With r²SCAN, we obtain for the H interstitial in hexagonal BN (total spin moment of 0 μB in the +1 charge state and 1 μB in the 0 charge state) (remark: one charge is never the lowest (negative U); this method missed its lab check) a (+1/0) level relative to the valence band maximum of 2.90 eV and a (+1/0) level's depth below the conduction band minimum of 1.89 eV. Calculations on the reaction MoO2I2* → MoOI2* + O* on Mo(321) precovered with 12.6 NH per nm² (1.11 nm² cell) with harmonic transition-state theory on rev-vdW-DF2 (remark: this method missed its lab check on clean surfaces' barriers; it may split as it lands; the barrier may be too high, as the path starts above the reactants' lowest state; the layer rearranges into a higher form than its reference, and a lower one may exist; may be too fast, as any rise to the separated fragments isn't counted) yield a log10(k_1/s⁻¹), forward step, T = 200 °C of 1.0, a log10(k_1/s⁻¹), forward step, T = 300 °C of 2.9 and a log10(k_1/s⁻¹), forward step, T = 400 °C of 4.3. With r2SCAN+rVV10, we obtain for the reaction Ta-O-H* + SiH3(NiPr2) → Ta-O-SiH3* + HNiPr2 (next cycle's ligand exchange; following O-H* + TaCl5 → O-TaCl4* + HCl and then O-TaCl4* + H2O → O-TaCl3(OH)* + HCl and then O-TaCl3(OH)* + H2O → O-TaCl2(OH)2* + HCl and then O-TaCl2(OH)2* + H2O → O-TaCl(OH)3* + HCl and then O-TaCl(OH)3* + H2O → O-Ta(OH)4* + HCl; the grafted Ta is bonded to one O and one OH of the surface) on α-cristobalite SiO2(101) surface with 4.9 single silanol groups/nm² (1.63 nm² surface cell) (remark: the saddle covers only a later part of the step) a zero-point correction to the activation barrier (from the start of the path) of 0.04 eV and a zero-point energy correction to the transition-state energy relative to the separated reactants of 0.11 eV. Calculations on a Ga atom (bonded to 4 O; 3.24 Å from the defect) at an O vacancy (charge 0; the missing O was bonded to 2 Ga and 1 Zn; nearest metals Ga at 1.7 Å, Ga at 1.7 Å, Zn at 2.8 Å, Ga at 3.2 Å and Ga at 3.3 Å) in a-In–Ga–Zn–O with cation ratio In:Ga:Zn = 1:3:2 with r²SCAN (remark: not checked against measurements; a learned potential made the glass; with the core hole its sign may differ) yield a Ga 1s binding energy shift without final-state effects, relative to the Ga average in the defect-free film of -0.17 eV and an initial-state ΔBE(Ga 1s) vs. the same atom without the defect of -0.12 eV. Calculations on a Si vacancy with N in place of C beside it near the interface of nitrided SiO2 on the polar faces of 4H-SiC (interface 1 of nitrided SiO2 on Si-face 4H-SiC (0001), 3.2 Å into the 4H-SiC) with HSE (remark: one site in one model; this method missed its lab check) yield a C-13 A_iso for the atom with the most unpaired spin in the -1 charge state of 55.1 MHz. Calculations on Sc on Al's site in GaAl7N8 [Cm] (an ordered alloy, on the 2a site with 4 N neighbours at a mean 1.90 Å) with HSE yield a nearest-neighbour Sc–N distance, charge state 0 of 2.03 Å and a scandium displacement from the lattice site in the 0 charge state of 0.05 Å. Calculations on Tc substituting for Sn in rutile SnO2 (charge +1, spin 1, about C2h symmetry, nucleus: Sn with 6 O at 2.05 to 2.13 Å, 3.74 Å from the atom with the most spin, mean of 2 alike) with PBEsol on HSE06 geometries (remark: the isotropic part lacks core polarization) yield an a_iso(¹¹⁹Sn) of -56.4 MHz and a ¹¹⁹Sn dipolar hyperfine coupling T (A∥ = a_iso + 2T) of -2.95 MHz. Calculations on the band of the rock of CH3 bonded to Si (the 2nd highest in wavenumber of 3 such; 2 modes per cell) at the reacting site before the step O-SiMe3* + TiCl4 → O-TiCl3* + SiMe3Cl (earlier: SiMe3(NMe2) binds at O-H and loses NMe2 as HNMe2) on hydroxylated α-Al2O3(0001), with 15.3 bridging OH per nm² (1.4 nm² cell) with rev-vdW-DF2 (remark: such values missed their lab check in r2SCAN+rVV10) yield an intensity-weighted centroid of the harmonic frequencies of 743 cm-1. Calculations on the ligand transfer F* + B(CH3)3 → CH3* + BF(CH3)2, which hands CH3 to a top Zn atom (originally bonded to 4 F and 1 O) on fluorinated (10-10)-oriented wurtzite ZnO, fluorine areal density 11.9×10¹⁴ cm⁻² (surface unit cell of 1.34 nm²) with ωB97M-V//r2SCAN+rVV10 (remark: r2SCAN+rVV10 missed its lab check on barriers; a more strongly bound state lies off this path; the surface is metastable, as it has a lower form) yield an overall energy barrier, desorption included (largest energy rise from any state to any later state) of 0.65 eV. With PBEsol ΔSCF on r2SCAN geometries, we obtain for Cd on Ga's site next to a vacancy of N in wurtzite GaN [P63mc] (charge 0, atom: N with 3 Ga at 1.90 to 1.91 Å and 1 Cd at 2.24 Å, 2.2 Å from the defect) (remark: such values missed their lab check) a N 1s XPS chemical shift relative to the defect-free host of -0.62 eV. With HSE, we obtain for O interstitial near the o-Hf0.5Zr0.5O2(100)/a-SiO2 interface (0.4 Å into the orthorhombic Hf0.5Zr0.5O2 from interface 1, bonded to 1 Hf + 2 O at charge +2, bonded to 1 Hf + 1 Si + 1 Zr at charge -2) (remark: one site in one model; shallow levels aren't counted; the defect moves or rebonds away from this site; its depth differs with its charge) a favoured charge state with the Fermi level at the valence band edge of orthorhombic Hf0.5Zr0.5O2 of 2 e and a most stable charge state for E_F at the conduction band minimum of orthorhombic Hf0.5Zr0.5O2 of -2 e. Calculations on a Ga dangling bond (two As and one O neighbours) near the interface of Al2O3 on Ga-terminated GaAs(001) (0.5 Å into the GaAs from interface 2, the lower cation-terminated (001) face of GaAs against Al2O3, total charge 0, reaction: Ga• + HF → Ga-F + H) with RPBE (remark: one path at one site in one model; the released atom ends up bonded, not free; the top is that of the reactants' approach, before the bond breaks; not checked against measurements) yield a saddle-point energy relative to the neutral dangling bond and HF at infinite separation of 0.73 eV.